Simulation summary

gaseous Mo(acac)3⁻ (triplet, anion of: tris(acetylacetonato)molybdenum) was studied in r2SCAN-D4//ωB97X-D3(BJ), where its quintet-state electronic energy with respect to the triplet state equals 0.58 eV.